When A15 V₃Rh is calculated with GGA-PBEsol, the VRH Poisson's ratio is 0.293, the polycrystalline P-wave velocity is 6.937 km/s, the speed of sound (shear waves, polycrystal) is 3.750 km/s and the Debye characteristic temperature from elastic data is 528.0 K.